Crystal; Space group; Case; Theory; Result
N8TaY3Zr3; R-3m; neutral interstitial tantalum (Ta_{i}), 60-atom simulation cell; r2SCAN+SOC; DOS near EF (about ±0.4 eV) 0.202 states/eV per atom
Sn5Ge5Si2; Pm; -; r2SCAN+SOC; DOS near EF (about ±0.4 eV) 0.045 states/eV per atom
ordered Cd0.4Zn0.6S0.2Te0.8; R3m; -; DFT-PBEsol; "Hill-averaged shear modulus GH 18.34 GPa; VRH Young's modulus 48.77 GPa; C11 72.10 GPa; C12 33.98 GPa; C13 31.94 GPa"
CdGaInO4; Cm; neutral cadmium monovacancy (V_{Cd}), 28-atom simulation cell; DFT (LDA); "net μ_spin per cell 2 μB; largest on-site spin moment 0.268 μB"
In3Se2S2; R3m; neutral S vacancy (site 1 of 2), 28-atom cell; DFT-r2SCAN; DOS near EF (about ±0.4 eV) 0.215 states/eV per atom
Br2Sr2Te; R-3m; sheet, 3 layers thick; r2SCAN+D3(BJ); conduction band minimum below the vacuum level 2.85 eV
CoNi2Sb; P4/mmm; -; DFT-PBEsol; "C33 313.6 GPa; C44 103.6 GPa; ν_VRH 0.299"
Ge3Se4TeY8; R-3m; neutral boron interstitial (B_{i}), relative to the pure elements, supercell of 32 atoms; MACE-MPA-0 (machine-learned potential); energy of formation 2.00 eV
CoCu2VZr2; C2/m; -; PET-OMat-S (machine-learned potential); bulk modulus K 130 GPa
CuGaLaPd (11-20); R3m; slab thickness = 4.3 Å; HSE12s; calculated Eg 0.00 eV
GaLuO3; R-3c; -; MACE-MPA-0 (machine-learned potential); highest Gamma-point phonon wavenumber of the calculated cell 684.3 cm⁻¹
Y3ZnAl2; P4/mmm; Ga substituting for Al, 1 in 8; DFT-r2SCAN; "a-axis length 3.563 Å; c 10.90 Å; mean dopant-site bond length (CN = 8) 3.108 Å; per-atom volume change ΔV/V0 -0.207 %"